Formula  Space group  System  Method  Remark  Result
Ru adatom on freestanding h-BN monolayer with a one-ring, six-atom pore, 6 rim atoms each bonded to one H  -  -  HSE06+rVV10 on r2SCAN+rVV10 geometries  the same calculation in r2SCAN+rVV10 missed its lab check; the atom pulls one of the sheet's from its place  relative energy of the permeation transition state (reference: isolated atom) -0.97 eV; E_TS for penetration vs. adatom on the pristine sheet -0.17 eV
monoclinic HfO2  P21/c  Ti on Hf's site next to interstitial O, charge 0, on the O site with 3 Hf at 2.04 to 2.14 Å  DFT-r2SCAN  such values missed their lab check  initial-state chemical shift of the oxygen 1s binding energy for one atom 1.2 Å from the centre of the defect, referenced to the perfect lattice 2.72 eV; initial-state chemical shift of the oxygen 1s binding energy for one atom 1.4 Å from the centre of the defect, referenced to the perfect lattice 1.91 eV; initial-state chemical shift of the oxygen 1s binding energy for one atom 1.9 Å from the centre of the defect, referenced to the perfect lattice 0.08 eV; initial-state chemical shift of the oxygen 1s binding energy for one atom 2.1 Å from the centre of the defect, referenced to the perfect lattice 0.21 eV; initial-state chemical shift of the oxygen 1s binding energy for one atom 2.2 Å from the centre of the defect, referenced to the perfect lattice -0.25 eV; initial-state chemical shift of the oxygen 1s binding energy for one atom 2.6 Å from the centre of the defect, referenced to the perfect lattice 0.47 eV
oxygen vacancy near the a-HfO2/a-In2O3 interface  -  2.4 Å into the amorphous In2O3 from interface 1, total charge 0, reaction: the O vacancy + H2 → 2 H on its cations  HISS  one path at one site in one model; a route with other bond changes is lower; an end point may not be fully relaxed; may include a change elsewhere in the stack; not checked against measurements  reverse barrier 0.96 eV
Cu  No. 225  decohesion at a (111) layer of lanthanum atoms substituting for copper, 4.52 La per nm² or 1 per 4 primitive cells of the plane, neutral cell, cut between atomic planes 2.06 Å apart  PBEsol on rescaled r2SCAN geometries  not checked against measurements; the guests by themselves already part the crystal  change in unrelaxed cleavage energy per La atom with respect to the pristine crystal -2.15 eV; critical stress σ_c for rigid cleavage, estimated at the r²SCAN peak-stress opening 7.77 GPa; relative change in peak traction compared with the pure crystal, estimated at the r2SCAN peak opening -67.2 %
hafnon (HfSiO4)  -  H_i-H_i pair, in its lowest form at each charge  DFT-r2SCAN  the pair may not be bound; not checked against measurements  (2+/0) level relative to the valence band maximum 2.92 eV; pressure coefficient of ε(+2/0) − E_V -3 meV/GPa; d(E_C − E_T)/dp, +2/0 level 27 meV/GPa
gas-phase reaction Ru(Me-amd)2(CO)2 → RuH(Me-amd)(CO)2 + CH3NC(CH3)NCH2  -  Me-amd: N,N'-dimethylacetamidinate  PBE0-D3(BJ)  a bond opens before this saddle, over an unknown barrier  magnitude of the imaginary vibrational wavenumber at the saddle point 322 cm-1; d_TS(C-H), breaking bond 1.645 Å; d_TS(Ru-N), breaking bond 2.184 Å; transition-state Ru–H distance for the bond being formed 1.654 Å
[YCl2(OH)(H2O)4] in water  -  pentagonal bipyramidal, singlet  B3LYP-D4/C-PCM with no outer waters  -  harmonic frequency of the highest-energy normal mode 3903 cm-1
gas-phase DI process e⁻ + SnH(OH)3 → 2e⁻ + SnH(OH)2⁺ + OH  -  -  ωB97M-V//ωB97X-D3(BJ)  not checked against measurements  thermochemical threshold E_th(0 K) 11.54 eV
single-atom Ti adsorbate on free-standing puckered SnS monolayer  -  -  DFT-HSE06  the same atoms are lower as another defect; such sites, shapes and spins missed their lab check  net magnetic moment from spin at q = +2 2 Bohr magnetons; nearest-neighbour Ti–S distance in charge state +2 2.41 Å; elevation of the titanium atom above the sheet's outer plane of atoms with charge +2 0.67 Å; net Bader charge of Ti in the +2 charge state 1.29 e; net magnetic moment from spin at q = +1 1 Bohr magnetons; nearest-neighbour Ti–S distance in charge state +1 2.24 Å
S-covered Al(110) at a coverage of 8.9 S atoms/nm², starting from the clean surface  -  removal of one surface atom as Al(g), 0.90 nm² cell  r2SCAN+rVV10  not checked against measurements; a rebuilt layer, which a real surface needn't reach; an upper bound  energy of removal at the most favourable site found, using surface ligands where any are needed 3.58 eV
amorphous Si3N4 with 4.3 NH2 and 4.3 NH per 100 Å² of surface  -  reaction WF6 → WF5* + F* (opening one of the surface's Si-N bonds), 1.16 nm² cell, gas at 10 Pa  transition-state theory on rev-vdW-DF2//r2SCAN+rVV10  this method missed its lab check on sticking probabilities; a higher saddle may lie on the way; an unconfirmed saddle; its edge-sharing tetrahedra may be unusually reactive; one patch of a glass that a learned potential made; the adsorbed molecule has a nearly broken bond; the product can fall back, so it assumes a further step that takes 1 s; the slab has a lower form; with estimated vibrations  log10 of the net rate per site in s⁻¹ at 150 °C, for this reaction in the absence of competing ones 3.3; log10 of the net rate per site in s⁻¹ at 250 °C, for this reaction in the absence of competing ones 0.8; log10 of the net rate per site in s⁻¹ at 350 °C, for this reaction in the absence of competing ones -1.3; log10 of the net rate per site in s⁻¹ at 450 °C, for this reaction in the absence of competing ones -2.8
HfO2 (polar orthorhombic Pca2₁) doped with Ca on 6.25% of the cation sublattice and charge-balanced by vacancies on 3.12% of O sites  -  (111) film at -2% biaxial strain, one quasi-random Hf30Ca2O62 cell, single domain, axis 1 the long one and 3 along the polarization as counted from fluorite  DFT (LDA)  not checked against measurements  elastic constant C11 423 GPa; elastic constant C22 390 GPa; elastic constant C33 383 GPa; elastic constant C23 140 GPa; elastic constant C13 152 GPa; elastic constant C12 185 GPa
Nb-for-Mo substitution in a suspended 2H Janus MoSSe monolayer  -  -  DFT-HSE06  -  stable defect charge q (E_F = midgap) -1 e; largest stable q (signed) 0.00 e; lower limit of the stable charge-state range -1 e
hydroxylated wurtzite ZnO(0001) surface with 5.6 OH per nm² in bridge sites  -  surface Zn atom (bonded to 3 O, and to N of the adsorbate; 1.1 Å below the adsorbate-free surface's top heavy atom) beside the adsorbed product of the step O-H* + Hf(NMe2)4 → O-Hf(NMe2)3* + HNMe2, coverage 0.92 per nm²  PBEsol ΔSCF on r2SCAN+rVV10 geometries  its lab check passed, but had no case like this; the slab has an unscreened polarization field; the slab's own field lowers the top's lines by roughly 0.2 eV against the substrate's; its calibration, in a metal, may not carry over; the product may have lower forms  E_B(Zn 2p3/2) (adsorbate-free surface E_vac = 0, calibrated to one experimental line) 1024.20 eV
In_Ti defect 1.0 Å beneath the Si-terminated (111) surface of C54-TiSi2  -  axes a < b < c, In relaxes off the site  BEEF-vdW on rescaled rev-vdW-DF2 geometries  the same calculation in rev-vdW-DF2 missed its lab check on pure metals; the clean surface is partly reconstructed  substitution energy E_sub with InH3 gas minus 3/2 H2 as the In reservoir and solid Ti as the Ti reservoir 0.04 eV; energy of segregation from the corresponding site 4.7 Å deep to this site (negative if favorable) -2.34 eV
amorphous SiO2 surface model (OH coverage = 4.1 nm⁻²)  -  band of the Si-O stretch of OH bonded to Si (mixed with the motion of the slab's own bonds; bend of OH bonded to Si; the lower in wavenumber of 2 such; 3 modes per cell) at the reacting site after the step O-H* + HfCl4 → O-HfCl3* + HCl, 1.5 nm² cell  r2SCAN+rVV10  such values missed their lab check in r2SCAN+rVV10; one small patch, and a learned potential made the glass; the product may have lower forms  intensity-weighted mean harmonic frequency 972 cm-1; vibrational wavenumber in the harmonic approximation with hydrogen exchanged for deuterium 904 cm-1